[binary-encounter-Bethe (BEB) theory on G0W0 levels//ωB97X-D3(BJ)] gaseous SeH(SMe), name: hydrido(methanethiolato)selenium (remark: not checked against measurements): total electron-impact ionization cross section at 10 eV = 0.284 Å², total electron-impact ionization cross section at 12 eV = 1.18 Å², total electron-impact ionization cross section at 15 eV = 2.85 Å², total electron-impact ionization cross section at 20 eV = 5.77 Å², total electron-impact ionization cross section at 30 eV = 9.50 Å², total electron-impact ionization cross section at 50 eV = 11.9 Å²
[binary-encounter-Bethe (BEB) theory on G0W0 levels//ωB97X-D3(BJ)] gaseous ZnCl(NEtMe), name: chloro(ethylmethylamido)zinc (remark: not checked against measurements): total electron-impact ionization cross section at 10 eV = 0.285 Å², total electron-impact ionization cross section at 12 eV = 0.739 Å², total electron-impact ionization cross section at 15 eV = 2.50 Å², total electron-impact ionization cross section at 20 eV = 6.17 Å², total electron-impact ionization cross section at 30 eV = 11.6 Å², total electron-impact ionization cross section at 50 eV = 16.2 Å²
[binary-encounter-Bethe (BEB) theory on G0W0 levels//ωB97X-D3(BJ)] gaseous IrO2Br2, name: dibromodioxoiridium (remark: not checked against measurements): total electron-impact ionization cross section at 10 eV = 0.0126 Å², total electron-impact ionization cross section at 12 eV = 0.511 Å², total electron-impact ionization cross section at 15 eV = 2.37 Å², total electron-impact ionization cross section at 20 eV = 6.06 Å², total electron-impact ionization cross section at 30 eV = 11.0 Å², total electron-impact ionization cross section at 50 eV = 15.1 Å²
[binary-encounter-Bethe (BEB) theory on Hartree-Fock orbitals with an ωB97M-V threshold] gaseous W(O)H2, name: dihydridooxotungsten (remark: not checked against measurements): total electron-impact ionization cross section at 10 eV = 0.0249 Å²
[binary-encounter-Bethe (BEB) theory on G0W0 levels//ωB97X-D3(BJ)] gaseous Rh(hfac)(C2H4), name: (ethylene)(hexafluoroacetylacetonato)rhodium (remark: not checked against measurements): total electron-impact ionization cross section at 10 eV = 0.557 Å², total electron-impact ionization cross section at 12 eV = 1.70 Å², total electron-impact ionization cross section at 15 eV = 3.82 Å², total electron-impact ionization cross section at 20 eV = 8.79 Å², total electron-impact ionization cross section at 30 eV = 17.8 Å², total electron-impact ionization cross section at 50 eV = 26.7 Å²
[binary-encounter-Bethe (BEB) theory on G0W0 levels//ωB97X-D3(BJ)] gaseous In(OiPr), name: isopropoxoindium (remark: not checked against measurements): total electron-impact ionization cross section at 10 eV = 0.294 Å², total electron-impact ionization cross section at 12 eV = 1.01 Å², total electron-impact ionization cross section at 15 eV = 2.62 Å², total electron-impact ionization cross section at 20 eV = 5.86 Å², total electron-impact ionization cross section at 30 eV = 10.5 Å², total electron-impact ionization cross section at 50 eV = 14.4 Å²
[binary-encounter-Bethe (BEB) theory on Hartree-Fock orbitals with an ωB97M-V threshold] gaseous WH2, name: tungsten dihydride (remark: not checked against measurements): total electron-impact ionization cross section at 10 eV = 0.378 Å², total electron-impact ionization cross section at 12 eV = 1.09 Å², total electron-impact ionization cross section at 15 eV = 2.56 Å²
[binary-encounter-Bethe (BEB) theory on G0W0 levels//ωB97X-D3(BJ)] gaseous GeH2(OMe), name: dihydrido(methoxo)germanium (remark: not checked against measurements): total electron-impact ionization cross section at 10 eV = 0.182 Å², total electron-impact ionization cross section at 12 eV = 0.528 Å², total electron-impact ionization cross section at 15 eV = 1.53 Å², total electron-impact ionization cross section at 20 eV = 3.60 Å², total electron-impact ionization cross section at 30 eV = 6.53 Å², total electron-impact ionization cross section at 50 eV = 8.79 Å²
[binary-encounter-Bethe (BEB) theory on Hartree-Fock orbitals with an ωB97M-V threshold] gaseous IrO2I2, name: diiododioxoiridium (remark: not checked against measurements; its ionization threshold is unsure): total electron-impact ionization cross section at 10 eV = 0.0461 Å²
[binary-encounter-Bethe (BEB) theory on Hartree-Fock orbitals with an ωB97M-V threshold] gaseous Ni(CO)2(PF3), name: dicarbonyl(trifluorophosphine)nickel (remark: not checked against measurements; its ionization threshold is unsure): total electron-impact ionization cross section at 10 eV = 0.0783 Å²
[binary-encounter-Bethe (BEB) theory on G0W0 levels//ωB97X-D3(BJ)] gaseous NbI2, name: niobium diiodide (remark: not checked against measurements): total electron-impact ionization cross section at 10 eV = 0.399 Å², total electron-impact ionization cross section at 12 eV = 2.53 Å², total electron-impact ionization cross section at 15 eV = 6.08 Å², total electron-impact ionization cross section at 20 eV = 10.3 Å², total electron-impact ionization cross section at 30 eV = 14.8 Å², total electron-impact ionization cross section at 50 eV = 16.9 Å²
[binary-encounter-Bethe (BEB) theory on G0W0 levels//ωB97X-D3(BJ)] gaseous Ti(tBu)(OMe)3, name: (tert-butyl)trimethoxotitanium (remark: not checked against measurements): total electron-impact ionization cross section at 10 eV = 0.309 Å², total electron-impact ionization cross section at 12 eV = 1.37 Å², total electron-impact ionization cross section at 15 eV = 4.23 Å², total electron-impact ionization cross section at 20 eV = 11.1 Å², total electron-impact ionization cross section at 30 eV = 20.9 Å², total electron-impact ionization cross section at 50 eV = 29.1 Å²